crystal	symmetry	case	method	remark	result	measured
intermetallic TiV₅(100) surface	Cmmm	thickness t = 8.6 Å	r²SCAN	-	average nearest-neighbour interatomic distance 2.503 Å; separation of the film's two opposite outermost atomic planes 6.670 Å; smallest interatomic separation 2.456 Å	-
Ti5Se4	I4/m	Ce substituting for Ti (12-fold site), 1 in 15	r²SCAN	doubtful: it includes the strain energy of another functional's geometry	substitutional energy 1.56 eV	-
Ti2Co3Ni	R-3m	Ta substituting for Ti, 1 in 8	r²SCAN	doubtful: the cells may be in different spin or electronic states, so their differences needn't come from the stated change	density of states within about 0.4 eV of the Fermi energy 0.972 states/eV per atom	-
ZrHgS2	R-3m	-	PET-MAD-S 1.6 (machine-learned potential)	-	bulk modulus 17 GPa	-
BaPt2Ga2	I4/mmm	La substituting for Ba, 1 in 5	r²SCAN+SOC	-	density of states within about 0.4 eV of the Fermi energy 0.535 states/eV per atom	-
rubidium lead zinc fluoride (Rb₂PbZnF₆)	Fm-3m	Br-for-F substitution (BrF), substitution level 1/24	SevenNet-0+D3(BJ) (machine-learned potential)	-	substitutional energy 2.45 eV	-
magnesium copper tin selenide (MgCu₂SnSe₄)	P-42m	I-for-Se substitution (ISe), substitution level 1/16	PBEsol	doubtful: the average over energy may be far from the value at the Fermi level itself, and can even change the other way	density of states within about 0.4 eV of the Fermi energy 0.146 states/eV per atom	-
lead tin selenide (Pb₄SnSe₅)	C2/m	-	HISS+SOC	doubtful: the gap is so narrow that the bands may be crossed or inverted	theoretical electronic band gap 0.14 eV	-
Na₂TlSbI₆	R3	neutral vacant Na site (VNa) (site 1 of 2), 30 atoms per supercell	optPBE-vdW	doubtful: the moment doesn't fit the electron count, so bands are partly filled on this k-mesh	theoretical largest eigenvalue gap in the neighborhood of the Fermi level 1.669 eV; theoretical gap between the highest occupied and lowest unoccupied levels 0.000 eV	-
ordered TiAgCuAl₀.₂₅Ga₀.₇₅	P-43m	-	PBEsol	-	ΔE_f -0.14 eV/atom	-
intermetallic NiAu₃	P4/mmm	Li-for-Au substitution (LiAu) (next to 12 Au), substitution level 1/24	HSE06	-	density of states within about 0.4 eV of the Fermi energy 0.418 states/eV per atom	-
intermetallic Ta₂V₃W	R-3m	neutral vanadium antisite on the W site, 24 atoms per supercell	mBEEF	-	density of states within about 0.4 eV of the Fermi energy 0.965 states/eV per atom	-
intermetallic VPt₂Pd₆	Fmmm	Cu-for-Pt substitution (Cu(Pt)), substitution level 1/6	r²SCAN	-	density of states within about 0.4 eV of the Fermi energy 0.926 states/eV per atom	-
HfNbCSn	-	(10-10) film, about 8 Å thick, with Al for the outermost Sn	HSE06	-	work function Φ 3.85 eV	-
potassium indium bromide (KInBr₃)	P-3	Ca-for-K substitution (CaK) (9-fold site), substitution level 1/8	PBEsol	doubtful: the moment doesn't fit the electron count, so bands are partly filled on this k-mesh	theoretical largest eigenvalue gap in the neighborhood of the Fermi level 1.741 eV; theoretical gap between the highest occupied and lowest unoccupied levels 0.000 eV	-
scandium copper tin sulfide (ScCuSnS₃)	Cmc2₁	Cl-for-S substitution (ClS) (next to 1 Cu, 2 Sc and 1 Sn), Cl doping level: 5.56%	r²SCAN	-	lattice parameter along the a axis 3.798 Å; unit cell dimension b 13.04 Å; lattice parameter c 9.862 Å; doped-site bond distance d_avg, averaged over the 4 nearest neighbours 2.817 Å; ΔV/V (per-atom volumes) -0.219 %	-
Ni₅GeSi	P4/mmm	Bi-for-Ge substitution (BiGe), substitution level 1/4	optB88-vdW	doubtful: it includes the strain energy of another functional's geometry	substitutional energy 2.07 eV	-
intermetallic Mg₂NbPd₃(110) surface	P4/mmm	thickness t = 6.2 Å	HSE06	-	theoretical electronic band gap 0.00 eV	-
barium iron hydride (BaFe₂H₆)	P6/mmm	-	r²SCAN+rVV10	-	density of states within about 0.2 eV of the Fermi energy 0.180 states/eV per atom; spin polarization P close to the Fermi level -50.41 %; maximum local spin moment 2.369 Bohr magnetons	-
intermetallic Y₃ScAg₂(101) surface	P4/mmm	thickness t = 13.6 Å	r²SCAN	-	density of states within about 0.2 eV of the Fermi energy 1.078 states/eV per atom	-
cubic perovskite strontium metasilicate	-	Zn-for-Si substitution (ZnSi), substitution level 1/8	r²SCAN	-	lattice parameter along the a axis 3.713 Å; doped-site bond distance d_avg, averaged over the 6 nearest neighbours 2.047 Å; ΔV/V (per-atom volumes) 4.603 %	-
iron silicide (Fe₃Si₄)	C2/m	(010)-oriented surface, thickness t = 3.6 Å	HISS	doubtful: it includes the strain energy of another functional's geometry	surface energy 1.28 J/m²	-
intermetallic La₁₂InSn₃	P4/mmm	As-for-Sn substitution (AsSn) (site 1 of 2), substitution level 1/6	PBEsol	-	density of states within about 0.4 eV of the Fermi energy 1.171 states/eV per atom	-
rhombohedral lanthanum aluminium oxide	R-3c	-	PBEsol	-	ΔE_f -3.45 eV/atom	formation enthalpy = -1801.6 kJ/mol (perovskite, 298 K)